Simulation summary

Cl-doped Σ11(113)[1-10] symmetric tilt grain boundary in bcc W, interstitial, 1.0 solute atoms per nm² by r2SCAN -> shortest Cl-W distance 2.34 Å, Bader charge of the Cl solute -0.92 e, expansion normal to the boundary, relative to the clean one 0.08 Å